Crystal  Case  Functional  Remark  Result
monoclinic ZrO2(001) hydroxylated to 7.5 bridged OH groups/nm²  C atom (in C5H7O2; bonded to 3 H and C; one of 2 alike) of reacted acetylacetone (enol) (split into C5H7O2 (on Zr) and H (on O)), 0.93 nm⁻² coverage  r2SCAN ΔSCF on r2SCAN+rVV10 geometries  not checked against measurements; other products may be lower  ΔBE(C 1s) relative to the C bonded to 3 H and C in gaseous acacH, average of 2 such atoms -1.25 eV; initial-state part of the C 1s shift (relative to C bonded to 3 H and C in gaseous Hacac, a mean over 2 such atoms) -0.03 eV; final-state (screening) part of the C 1s shift (relative to C bonded to 3 H and C in gaseous Hacac, a mean over 2 such atoms) -1.22 eV
amorphous Si3N4 with surface densities of 4.3 F per nm² and 4.3 NH per nm²  C atom (bonded to 3 H and C) of intact adsorbed EtOH, 0.86 nm⁻² coverage  HSE06 ΔSCF on r2SCAN+rVV10 geometries  not checked against measurements; one small patch, and a learned potential made the glass; the surface is metastable, as it has a lower form  C 1s CLS vs. C bonded to 3 H and C in gas-phase ethanol 0.05 eV
adsorbate-free W (110) facet  C atom (bonded to 3 H and C; C-C 1.53 Å; one of 2 alike) of intact adsorbed AlEt3, 0.88 nm⁻² coverage  PBEsol ΔSCF on r2SCAN+rVV10 geometries  not checked against measurements; at best metastable, as a reacted form is lower  core-level C 1s binding-energy shift (relative to C bonded to 3 H and C in gaseous AlEt3, after adding the adsorbate-free surface's work function) -0.82 eV
(111) surface of iridium with 25% of its fcc hollows occupied by oxygen in a 2×2 superstructure  C atom (in C4CrO4; bonded to O and Cr, and to 2 Ir of the surface) of reacted Cr(CO)6 (split into C4CrO4 (on Ir), CO2 (with O from the slab, with no bond to the surface) and CO (on Ir)), 0.98 nm⁻² coverage  r2SCAN ΔSCF on r2SCAN+rVV10 geometries  not checked against measurements; other products may be lower  C 1s BE shift (adsorbate-free surface WF added, ref. C bound to O and Cr in Cr(CO)6 gas) -2.19 eV; initial-state part of the C 1s shift (relative to C bonded to O and Cr in gaseous Cr(CO)6, after adding the adsorbate-free surface's work function) 0.88 eV; final-state (screening) part of the C 1s shift (relative to C bonded to O and Cr in gaseous Cr(CO)6, after adding the adsorbate-free surface's work function) -3.07 eV
HfO2(-111) (monoclinic, hydroxylated, 2.3 terminal OH nm⁻² + 2.3 bridging OH nm⁻²)  C atom (bonded to 2 H and 2 C; one of 2 alike) of intact adsorbed BuOH, 0.76 nm⁻² coverage  PBEsol ΔSCF on r2SCAN+rVV10 geometries  not checked against measurements  core-level C 1s binding-energy shift (relative to C bonded to 2 H and 2 C in gaseous BuOH, a mean over 2 such atoms) -0.03 eV
Si(100)-(2×1), with one F on each dimer atom  C atom (in C2H6N; bonded to 3 H and N; one of 2 alike) of reacted HfCp(NMe2)3 (split into C9H17FHfN2 (with F from the slab, with no bond to the surface) and C2H6N (on Si)), coverage 0.85 per nm²  r2SCAN ΔSCF on r2SCAN+rVV10 geometries  not checked against measurements; other products may be lower  shift in C 1s core-electron binding energy (CEBE) from C coordinated to 3 H and one N in an isolated HfCp(NMe2)3 molecule 0.39 eV; initial-state contribution to the C 1s core-level shift relative to C bonded to 3 H and N in gas-phase HfCp(NMe2)3 1.70 eV; final-state component of the C 1s CLS vs C bonded to 3 H and N in HfCp(NMe2)3(g) -1.31 eV
gaseous tert-butylamine (tBuNH2)  C atom (bonded to N and 3 C), free molecule  all-electron r2SCAN ΔSCF on r2SCAN+rVV10 geometries  -  C 1s binding energy shift relative to C bonded to 4 H in gas-phase CH4 0.61 eV
Ru(0001)-(2×2) with 0.25 ML of O in hcp sites  C atom (bonded to O and 2 C; one of 2 alike) of intact adsorbed 2,2,6,6-tetramethyl-3,5-heptanedione (enol), 0.57 nm⁻² coverage  RPBE ΔSCF on r2SCAN+rVV10 geometries  not checked against measurements  core-level C 1s binding-energy shift (relative to C bonded to O and 2 C in gaseous Hthd, a mean over 2 such atoms, after adding the adsorbate-free surface's work function) -1.52 eV
nitrided SiO2/4H-SiC (polar faces)  C atom (bonded to 2 H at 1.09 Å and 2 Si at 1.94 to 1.96 Å; bonded to the added H; 1.3 Å into the amorphous SiO2 from the interface at the Si face (0001) of 4H-SiC) at interstitial H (charge +1; 1.5 Å into the amorphous SiO2 from the interface at the Si face (0001) of 4H-SiC) in a stack  PBEsol ΔSCF on HSE06 geometries  atoms' shifts narrowly missed their lab check; one small model of the interface; includes a wider rearrangement of the stack; atoms move off their sites  EB(C 1s, with defect) − EB(C 1s, same atom without defect) 0.46 eV; C 1s binding-energy shift excluding final-state screening, vs. the same atom with no defect -0.35 eV; final-state relaxation contribution to the C 1s BE shift vs. the same atom with no defect 0.81 eV
bare cubic TaN(100), distorted  C atom (bonded to H and 2 C, and to Ta of the surface; C-C 1.38 to 1.46 Å, C-surface Ta 2.74 Å; one of 2 alike) of intact adsorbed CoCp2, coverage 0.65 per nm²  PBEsol ΔSCF on r2SCAN+rVV10 geometries  not checked against measurements; the thin slab distorts; the surface is metastable, as it has a lower form; partly dissociated, with a bond stretched by over 18%; the slab is probably too thin, so it may be 0.4 eV off  work-function-corrected C 1s binding energy shift vs. C with 4 bonded H neighbours in CH4 vapour (Φ of the adsorbate-free surface added) -2.82 eV
MgO(100) (clean surface)  C atom (bonded to 3 H and N; one of 4 alike) of intact adsorbed Zr(NEtMe)4, 0.71 nm⁻² coverage  r2SCAN ΔSCF on r2SCAN+rVV10 geometries  not checked against measurements  C 1s CLS relative to gas-phase Zr(NEtMe)4 reference (C bonded to 3 H and N, mean over 4 atoms) -0.82 eV; initial-state part of the C 1s shift (relative to C bonded to 3 H and N in gaseous Zr(NEtMe)4, a mean over 4 such atoms) 0.12 eV; final-state (screening) part of the C 1s shift (relative to C bonded to 3 H and N in gaseous Zr(NEtMe)4, a mean over 4 such atoms) -0.94 eV
hydroxylated (001) surface of anatase TiO2 with 4.7 terminal OH groups per nm²  C atom (in C9H21O6Ti; bonded to H, O and 2 C; one of 2 alike) of the adsorbed product of the step O-Ti(OiPr)3* + O3 → O-Ti(OiPr)2(OCMe2-OOOH)* (earlier: Ti(OiPr)4 binds at O-H and loses OiPr as iPrOH), 0.78 nm⁻² coverage  PBEsol ΔSCF on r2SCAN+rVV10 geometries  not checked against measurements; the real surface's full reconstruction is left out; the product may have lower forms  core-level C 1s binding-energy shift (relative to C bonded to H, O and 2 C in gaseous Ti(OiPr)4) -0.45 eV
bare Ge(100), with buckled dimers (p(2×2))  C atom (in C2H6N; bonded to 3 H and N; one of 2 alike) of reacted Ta(NMe2)5 (split into C8H24N4Ta (on Ge) and C2H6N (on Ge)), coverage 0.78 per nm²  r2SCAN ΔSCF on r2SCAN+rVV10 geometries  not checked against measurements; other products may be lower  C 1s CLS relative to the C bound to 3 H and N in gas-phase PDMAT -0.69 eV; initial-state part of the C 1s shift (relative to C bonded to 3 H and N in gaseous Ta(NMe2)5) 0.89 eV; final-state (screening) part of the C 1s shift (relative to C bonded to 3 H and N in gaseous Ta(NMe2)5) -1.58 eV
SiO2(101) (α-cristobalite, single SiOH: 4.9 nm⁻²)  C atom (in C4H12N2Sb; bonded to 3 H and N; one of 4 alike) of the adsorbed product of the step O-H* + Sb(NMe2)3 → O-Sb(NMe2)2* + HNMe2, 0.61 nm⁻² coverage  HSE06 ΔSCF on r2SCAN+rVV10 geometries  not checked against measurements; the product may have lower forms; less sure, as electrons probably drifted into a level that the hole pulls down  core-level C 1s binding-energy shift (relative to C bonded to 3 H and N in gaseous Sb(NMe2)3) 0.14 eV
hydroxylated hexagonal La2O3(0001), with 10.0 OH per nm²  C atom (in C8H20N2OTa; bonded to 3 H and C; one of 5 alike) of the adsorbed product of the step O-Ta(NtBu)(NEt2)2* + H2O → O-Ta(NtBu)(NEt2)(OH)* + HNEt2 (earlier: Ta(NtBu)(NEt2)3 binds at O-H and loses NEt2 as HNEt2), coverage 0.83 per nm²  HSE06 ΔSCF on r2SCAN+rVV10 geometries  not checked against measurements; one of several forms of this termination; the surface is metastable, as it has a lower form; the product may have lower forms; a little less sure, as it converged slowly  core-level C 1s binding-energy shift (relative to C bonded to 3 H and C in gaseous Ta(NtBu)(NEt2)3, C-C 1.53 Å) -1.31 eV
fluorinated wurtzite-phase ZnO(10-10) carrying 11.9 F/nm²  C atom (in C5HF6O2; bonded to 3 F and C; one of 2 alike) of reacted hexafluoroacetylacetone (enol) (split into C5HF6O2 (on Zn) and H (on O)), 0.75 nm⁻² coverage  PBEsol ΔSCF on r2SCAN+rVV10 geometries  not checked against measurements; the surface is metastable, as it has a lower form; other products may be lower  C 1s BE shift relative to the free Hhfac molecule (C bonded to 3 F and C), 2-atom average -0.75 eV